{"compound": "Sr2Eu2SnF10", "space_group": "I4/mmm", "method": "DFT-r2SCAN", "Sn 5p electron count per atom (filled states)": 0.7, "tin 5p band centre (filled states only, Fermi level at zero) [eV]": -8.27, "F 2p electron count per atom (filled states)": 5.6, "fluorine 2p band centre (filled states only, Fermi level at zero) [eV]": -7.64}
{"compound": "TiTa2Mo6", "space_group": "P-31m", "method": "DFT-r2SCAN", "titanium 3d density of states at the Fermi energy per eV per titanium atom": 1.17, "tantalum 5d density of states at the Fermi energy per eV per tantalum atom": 0.50, "molybdenum 4d density of states at the Fermi energy per eV per molybdenum atom": 0.44}